DFT results

We ran r²SCAN+rVV10 on the ligand transfer F* + Hhfac → hfac* + HF, which hands hfac to the added Zn atom (originally bonded to 5 F) on ZnF2(110) with one added ZnF2 unit (1.65 nm² cell) and found that its O-Zn separation at the saddle point (bond formed in the reaction) is 2.02 angstrom, its H-F separation at the saddle point (bond formed in the reaction) is 1.28 angstrom, its r(H-O) at the TS, bond broken is 1.08 angstrom, its r(F-Zn) at the TS, bond broken is 2.47 angstrom and its lower bound on ν‡, the imaginary frequency at the saddle point is 99 cm⁻¹.